{"compound": "dicobalt carbide (Co2C)", "space_group": "Pnnm", "system": "-2.25% biaxial strain in the (001) plane", "method": "WC", "lowest optical phonon at the zone centre (negative if imaginary) [cm⁻¹]": 172.1}
{"compound": "Ti6HfNb2In3", "space_group": "Cmmm", "method": "DFT-r2SCAN", "remark": "without LO-TO splitting", "highest zone-center phonon frequency [cm-1]": 246}
{"compound": "Bi2STeBr2", "space_group": "P3m1", "method": "rVV10", "theoretical smallest direct gap [eV]": 1.004}
{"compound": "Cs2HgGeSe4", "space_group": "I-4", "method": "SOGGA11", "remark": "doubtful: it relaxed to a cell whose proportions differ from the given one's by over 8%", "volume [Å³/atom]": 42.8}